First-principles data

At the PBE level, the (010) facet of Fe3CoNi2 [C2/m] (5.4 Å thick) shows a vacuum work function of 4.7 eV.

According to SCAN, a two-dimensional crystal of HfSTe has a vacuum work function of 5.0 eV.

At the PBE level, C substituting for N (CN) (site 2 of 2) in a sheet of ScNbN2Br2 (12.5% C doping) (remark: doubtful) shows a vacuum work function of 7.0 eV.

At the PBEsol level, the (001) facet of HfGa2 [I41/amd] (18.9 Å thick) shows a vacuum work function of 4.0 eV.

According to LDA, a two-dimensional crystal of TiSTe [P3m1] (2-layer) has a vacuum work function of 5.4 eV.

At the PW91 level, the (010) facet of MnP-type NiGe (6.9 Å thick) shows a vacuum work function of 4.6 eV.

According to PBEsol, the (001) facet of ZnAl2 [Immm] (16.9 Å thick) has a vacuum work function of 4.1 eV.

At the r²SCAN+rVV10 level, the (10-10) surface of ThNiIn [P-62m] (18.8 Å film) shows a vacuum work function of 3.2 eV.

According to LDA, the (101) surface of ZrGeSb [P4/nmm] (13.8 Å film) has a vacuum work function of 4.8 eV.

According to LDA, the (010) surface of MnNiP [Pnma] (6.9 Å film) has a vacuum work function of 4.9 eV.

According to PBE, the (010) facet of löllingite (FeAs2) (11.7 Å thick) has a vacuum work function of 4.8 eV.

According to PBEsol, the (100) facet of NbReSi4 [C2/m] (15.8 Å thick) has a vacuum work function of 5.0 eV.

According to LDA, the (010) facet of ordered W0.75Mo0.25Si2 [Cmmm] (7.9 Å thick) has a vacuum work function of 4.6 eV.

According to PBEsol, the (10-11) facet of OsPt4 [R-3m] (9.5 Å thick) has a vacuum work function of 5.6 eV.

At the PBEsol level, a slab cut parallel to the (10-10) plane of TaN (~8 Å thick, outermost Ta replaced by W) shows a vacuum work function of 4.6 eV.

At the LDA level, a (100) film of VO2 (about 11 Å thick) shows a vacuum work function of 6.0 eV.